MS-PBEl run on monoclinic Ca2Pt2In (space group C2/c) finished: electronic DOS in a window of about ±0.4 eV centered on the Fermi energy = 0.369 states/eV per atom
rVV10 run on tetragonal YCu2Sb2S2O4 (space group I4/mmm), Br_S center, 1 out of 8 finished: electronic DOS in a window of about ±0.4 eV centered on the Fermi energy = 0.269 states/eV per atom
r2SCAN meta-GGA run on triclinic La6Sn2Te3S (space group P-1), Hf_La center (next to 2 S, 1 Sn and 3 Te), 1 out of 18 finished: electronic DOS in a window of about ±0.4 eV centered on the Fermi energy = 0.399 states/eV per atom
HSE06 hybrid DFT run on tetragonal Ca3Mg2Ag (space group P4/mmm), In_Mg center, 1 out of 8 finished: electronic DOS in a window of about ±0.4 eV centered on the Fermi energy = 0.615 states/eV per atom
HSE06 hybrid DFT run on PtAu2 (space group I4/mmm) finished: electronic DOS in a window of about ±0.4 eV centered on the Fermi energy = 0.321 states/eV per atom
DFT-LDA run on cubic MgPt7 (space group Fm-3m) finished: electronic DOS in a window of about ±0.4 eV centered on the Fermi energy = 1.034 states/eV per atom
HSE06 hybrid DFT run on cubic ZnSn2 (space group Fm-3m), Li_Zn center, 1 out of 8 (remark: doubtful) finished: electronic DOS in a window of about ±0.4 eV centered on the Fermi energy = 0.287 states/eV per atom
DFT (PBEsol) run on monoclinic Mo2MnCr2Fe (space group C2/m) finished: electronic DOS in a window of about ±0.4 eV centered on the Fermi energy = 1.288 states/eV per atom, mixing energy relative to Mo2Cr3Fe and Mo2Mn3Fe in the R-3m structure = -8.205 meV atom⁻¹
DFT (PBEsol) run on Zr5InPb3 (space group P63/mcm), Sn substituting for In, 1 in 4 finished: electronic DOS in a window of about ±0.4 eV centered on the Fermi energy = 0.657 states/eV per atom
r2SCAN meta-GGA run on monoclinic Ni3Pd3C2 (space group C2) finished: electronic DOS in a window of about ±0.4 eV centered on the Fermi energy = 0.481 states/eV per atom, mixing energy relative to Ni3C and Pd3C in the R-3c structure = 48.27 meV atom⁻¹
SOGGA run on orthorhombic Ti3Co8Al (space group Pmmm) (remark: doubtful: the average over energy may be far from the value at the Fermi level itself, and can even change the other way) finished: electronic DOS in a window of about ±0.4 eV centered on the Fermi energy = 1.153 states/eV per atom
DFT (PBEsol) run on rhombohedral Nb2Cr3Al (space group R-3m), neutral Nb_Al center, simulation box of 24 atoms finished: electronic DOS in a window of about ±0.4 eV centered on the Fermi energy = 0.712 states/eV per atom
r2SCAN meta-GGA run on tetragonal Ti2TaSb (space group P4_2/mmc), neutral Ta_Sb center, simulation box of 32 atoms finished: electronic DOS in a window of about ±0.4 eV centered on the Fermi energy = 1.131 states/eV per atom
LDA (VWN) run on TaWS2Se2, sheet finished: electronic DOS in a window of about ±0.4 eV centered on the Fermi energy = 0.479 states/eV per atom
DFT (PBEsol) run on monoclinic Zr3W3N4 (space group C2), neutral Zr_W center (site 2 of 2), simulation box of 30 atoms finished: electronic DOS in a window of about ±0.4 eV centered on the Fermi energy = 0.396 states/eV per atom
r2SCAN+SOC run on hexagonal Zr3GaN2 (space group P6_3/mmc) finished: electronic DOS in a window of about ±0.4 eV centered on the Fermi energy = 0.410 states/eV per atom